Simulation summary

Crystal, System, Theory, Remark, Result
amorphous In-Zn-O with In:Zn = 1:1, "O atom (of a hydroxyl; neighbours Zn at 2.18 Å (which has 5 O), In at 2.24 Å (5 O), In at 2.25 Å (5 O); H at 0.986 Å; 0.99 Å from the defect) at interstitial H (charge +1; as a hydroxyl; nearest metals Zn at 2.3 Å, Zn at 2.3 Å, Zn at 2.6 Å, In at 2.6 Å and In at 2.8 Å)", LAK ΔSCF on r2SCAN geometries, "a learned potential made the glass; without the cell's charged background, about 0.2 eV higher per unit of positive charge", O 1s core-level binding energy shift relative to the O average in the defect-free film 1.35 eV
"aqueous conversion of [Ce(HPO4)(H2PO4)(H2O)4] (distorted pentagonal bipyramidal, doublet, ligand bound by 3 phosphoryl O, protonated at phosphoryl O ×3) to [Ce(HPO4)(H2PO4)(H2O)7] (tricapped trigonal prismatic, doublet, ligand bound by 2 phosphoryl O, protonated at phosphoryl O ×3)", "balanced by liquid water; ligand, in any protonation state: phosphate", ωB97M-V/SMD//B3LYP-D4 with no outer waters, not checked against measurements, ΔG⦵ at 25 °C 16.6 kJ/mol
β-Si3N4, "Al_Si–C_Si, ground-state structure at each charge state q", r²SCAN, the supercell may bias an open shell's anisotropy; not checked against measurements, "biaxial strain coefficient of the formation energy, (001) plane, tensile strain positive, charge state q = 0 -146 meV/%; strain sensitivity of the defect formation energy under [100] uniaxial tensile stress, signed minimum over orientations (q = 0) -116 meV/%; highest slope of formation energy vs. tensile strain among defect orientations, uniaxial stress along [100], charge 0 62 meV/%"
(0001)-oriented α-Al2O3 with a hydroxylated surface (15.3 bridging OH sites/nm²), "band of the O-H stretch of hydrogen-bonded OH bonded to two Al (2 modes per cell) at the reacting site before the step O-H* + Ru(EtCp)2 → O-Ru(EtCp)* + EtCpH, lateral cell size 1.4 nm²", r2SCAN+rVV10, -, average length of the bonds undergoing the stretching vibration 0.973 Å; Cartesian interatomic force constant along the bond 43.7 eV/Å²; HB length (H...O) 2.08 Å